formula  case  functional  remark  second-order elastic constant C44 [GPa]  second-order elastic constant C55 [GPa]  second-order elastic constant C66 [GPa]
ZrO2 (polar orthorhombic, No. 29) doped with Ta on 12.5% of cation sites and N on 6.25% of anion sites  zero external stress, one Zr28Ta4O60N4 SQS supercell, one domain, index 1 for the long axis and 3 for the polar axis, pointing along P relative to fluorite  DFT (PBEsol)  not checked against measurements  82  86  121
polar orthorhombic Hf0.5Zr0.5O2 (space group Pca2_1) with 3.12% of the cations replaced by Ge and 3.12% by Ti  zero external stress, one Hf15Zr15GeTiO64 SQS supercell, one domain, index 1 for the long axis and 3 for the polar axis, pointing along P relative to fluorite  DFT-LDA  not checked against measurements  86  87  127
ZrO2:Sr (Pca2₁, 6.25% cation-site substitution, 3.12% of O sites vacant for charge balance)  biaxially strained (0%) (111) film, one Zr30Sr2O62 special quasi-random supercell, monodomain state, direction 1 the long axis and direction 3 the polar axis, with P measured from fluorite  DFT-LDA  not checked against measurements  81  76  102
polar orthorhombic (Pca21) HfO2 with La on 6.25% of the cation sites and Ta on 6.25% of the cation sites  (001) film at -2% biaxial strain, one quasi-random Hf28La2Ta2O64 cell, single domain, axis 1 the long one and 3 along the polarization as counted from fluorite  DFT-LDA  not checked against measurements  93  101  148